First-principles data

tetragonal MoNbTiGe (P4mm) by PBEsol -> Debye temperature from elastic constants 428.8 K
rhombohedral Ag$_4$SrSb$_2$ (R$\bar{3}$m), under uniaxial strain of +3% in the [11$\bar{2}$0] direction by PBEsol (remark: without LO-TO splitting) -> highest optical phonon frequency at Γ 146 1/cm